DFT results

| compound | space group | functional | result |
|---|---|---|---|
| Rh3In2Ga | Cmmm | r2SCAN meta-GGA | mean Bader basin volume (Rh) 17.4 Å³; mean Bader basin volume (In) 14.7 Å³; mean Bader basin volume (Ga) 11.6 Å³ |
| TlGeI3 | Pnma | r2SCAN+rVV10 | mean Bader basin volume (Tl) 32.0 Å³; mean Bader basin volume (Ge) 19.4 Å³; mean Bader basin volume (I) 42.7 Å³ |
| Sc3Co3Zn8 | Immm | r2SCAN meta-GGA | mean Bader basin volume (Sc) 11.7 Å³; mean Bader basin volume (Co) 13.9 Å³; mean Bader basin volume (Zn) 17.0 Å³ |
| KNaO | P4/nmm | r2SCAN meta-GGA | mean Bader basin volume (K) 19.6 Å³; mean Bader basin volume (Na) 8.2 Å³; mean Bader basin volume (O) 20.8 Å³ |
| Sc5As2Te2 | Cmce | r2SCAN meta-GGA | mean Bader basin volume (Sc) 12.5 Å³; mean Bader basin volume (As) 28.9 Å³; mean Bader basin volume (Te) 38.3 Å³ |
| Ba6P3ICl2 | C2/m | r2SCAN+rVV10 | mean Bader basin volume (Ba) 30.0 Å³; mean Bader basin volume (P) 43.6 Å³; mean Bader basin volume (I) 51.1 Å³; mean Bader basin volume (Cl) 39.4 Å³ |
| FrNb3O8 | Cmcm | r2SCAN meta-GGA | mean Bader basin volume (Fr) 39.2 Å³; mean Bader basin volume (Nb) 9.7 Å³; mean Bader basin volume (O) 16.0 Å³ |
| Fe2Ga | Pnma | r2SCAN meta-GGA | mean Bader basin volume (Fe) 12.0 Å³; mean Bader basin volume (Ga) 13.4 Å³ |
| SrMgAgZn | R3m | r2SCAN meta-GGA | mean Bader basin volume (Sr) 23.2 Å³; mean Bader basin volume (Mg) 9.8 Å³; mean Bader basin volume (Ag) 37.8 Å³; mean Bader basin volume (Zn) 33.1 Å³ |
| MgAu4Zn2In | R-3m | r2SCAN meta-GGA | mean Bader basin volume (Mg) 5.4 Å³; mean Bader basin volume (Au) 22.8 Å³; mean Bader basin volume (Zn) 12.6 Å³; mean Bader basin volume (In) 16.0 Å³ |
| SrCaFeNbO6 | F-43m | r2SCAN+U | mean Bader basin volume (Sr) 15.9 Å³; mean Bader basin volume (Ca) 12.9 Å³; mean Bader basin volume (Fe) 7.1 Å³; mean Bader basin volume (Nb) 8.5 Å³; mean Bader basin volume (O) 13.2 Å³ |
| GdPt2AlSi | P4/nmm | r2SCAN meta-GGA | mean Bader basin volume (Gd) 16.9 Å³; mean Bader basin volume (Pt) 26.9 Å³; mean Bader basin volume (Al) 7.0 Å³; mean Bader basin volume (Si) 11.7 Å³ |
| Sr2Ni2AsP | P-6m2 | r2SCAN meta-GGA | mean Bader basin volume (Sr) 18.6 Å³; mean Bader basin volume (Ni) 17.7 Å³; mean Bader basin volume (As) 26.5 Å³; mean Bader basin volume (P) 25.2 Å³ |
| RbAgThTe3 | Cmcm | r2SCAN+rVV10 | mean Bader basin volume (Rb) 28.8 Å³; mean Bader basin volume (Ag) 23.0 Å³; mean Bader basin volume (Th) 23.6 Å³; mean Bader basin volume (Te) 44.8 Å³ |
| Y3Mg3IrZn2 | P-62m | r2SCAN meta-GGA | mean Bader basin volume (Y) 18.2 Å³; mean Bader basin volume (Mg) 8.1 Å³; mean Bader basin volume (Ir) 47.5 Å³; mean Bader basin volume (Zn) 36.7 Å³ |
| Cs3Ce2SnS6 | C2/m | r2SCAN+rVV10 | mean Bader basin volume (Cs) 36.6 Å³; mean Bader basin volume (Ce) 19.7 Å³; mean Bader basin volume (Sn) 23.6 Å³; mean Bader basin volume (S) 32.3 Å³ |
| YCu2Sn | P63/mmc | r2SCAN meta-GGA | mean Bader basin volume (Y) 15.3 Å³; mean Bader basin volume (Cu) 16.9 Å³; mean Bader basin volume (Sn) 25.1 Å³ |
| NbBeSi | Pnma | r2SCAN meta-GGA | mean Bader basin volume (Nb) 14.3 Å³; mean Bader basin volume (Be) 3.1 Å³; mean Bader basin volume (Si) 20.4 Å³ |
| YInS3 | Ama2 | r2SCAN+rVV10 | mean Bader basin volume (Y) 14.5 Å³; mean Bader basin volume (In) 19.0 Å³; mean Bader basin volume (S) 32.9 Å³ |
| Sc7C2Bi3 | Cmmm | r2SCAN meta-GGA | mean Bader basin volume (Sc) 12.5 Å³; mean Bader basin volume (C) 17.8 Å³; mean Bader basin volume (Bi) 40.4 Å³ |
| Sr2Pt3AgAs4 | P-4m2 | r2SCAN meta-GGA | mean Bader basin volume (Sr) 18.1 Å³; mean Bader basin volume (Pt) 23.3 Å³; mean Bader basin volume (Ag) 19.0 Å³; mean Bader basin volume (As) 19.8 Å³ |
| Fe8Co2Ni | C2/m | r2SCAN meta-GGA | mean Bader basin volume (Fe) 11.4 Å³; mean Bader basin volume (Co) 11.7 Å³; mean Bader basin volume (Ni) 12.4 Å³ |
| Na2V3O5(PO4)2 | Pccn | r2SCAN+U | mean Bader basin volume (Na) 8.8 Å³; mean Bader basin volume (V) 7.1 Å³; mean Bader basin volume (P) 2.7 Å³; mean Bader basin volume (O) 16.0 Å³ |
| SrCoTaO5 | C2/c | r2SCAN+U | mean Bader basin volume (Sr) 16.9 Å³; mean Bader basin volume (Co) 9.9 Å³; mean Bader basin volume (Ta) 8.9 Å³; mean Bader basin volume (O) 14.6 Å³ |
| Zr3RuCu2 | P4/mmm | r2SCAN meta-GGA | mean Bader basin volume (Zr) 14.8 Å³; mean Bader basin volume (Ru) 22.2 Å³; mean Bader basin volume (Cu) 18.7 Å³ |
| Mg5Au4Ga4 | I4/m | r2SCAN meta-GGA | mean Bader basin volume (Mg) 6.9 Å³; mean Bader basin volume (Au) 34.7 Å³; mean Bader basin volume (Ga) 17.1 Å³ |
| C8H18Cl6N10P6 | P-1 | r2SCAN+rVV10 | mean Bader basin volume (C) 8.2 Å³; mean Bader basin volume (H) 6.3 Å³; mean Bader basin volume (P) 4.0 Å³; mean Bader basin volume (N) 15.9 Å³; mean Bader basin volume (Cl) 30.7 Å³ |
| ScNiSn | P-62m | r2SCAN meta-GGA | mean Bader basin volume (Sc) 11.3 Å³; mean Bader basin volume (Ni) 18.2 Å³; mean Bader basin volume (Sn) 23.1 Å³ |
| CsRuH2Cl8 | C2/m | r2SCAN+rVV10 | mean Bader basin volume (Cs) 37.5 Å³; mean Bader basin volume (Ru) 11.8 Å³; mean Bader basin volume (H) 3.4 Å³; mean Bader basin volume (Cl) 30.3 Å³ |
| CoRh5Ga6 | Immm | r2SCAN meta-GGA | mean Bader basin volume (Co) 12.1 Å³; mean Bader basin volume (Rh) 16.3 Å³; mean Bader basin volume (Ga) 11.0 Å³ |
| ZrTi2Rh2In3 | Amm2 | r2SCAN meta-GGA | mean Bader basin volume (Zr) 14.2 Å³; mean Bader basin volume (Ti) 11.2 Å³; mean Bader basin volume (Rh) 21.8 Å³; mean Bader basin volume (In) 22.5 Å³ |
| KLiAgPS4 | I-4 | r2SCAN meta-GGA | mean Bader basin volume (K) 19.8 Å³; mean Bader basin volume (Li) 4.0 Å³; mean Bader basin volume (Ag) 22.6 Å³; mean Bader basin volume (P) 10.3 Å³; mean Bader basin volume (S) 29.8 Å³ |